Calculated properties

| Compound | System | Theory | Remark | Reaction energy relative to the separated reactants [eV] |
|---|---|---|---|---|
| α-cristobalite SiO₂(101) terminated by 4.9 non-geminal single silanol groups per nm² | reaction O-Zr(C5H5)(NMe2)2* + O3 → O-Zr(NMe2)2(C5H5O3)* (oxidant's insertion; following O-H* + ZrCp(NMe2)3 → O-Zr(C5H5)(NMe2)2* + HNMe2; the grafted Zr is bonded to one O of the surface), lateral cell area of 1.63 nm² | RPBE//r2SCAN+rVV10 | not checked against measurements | 0.01 |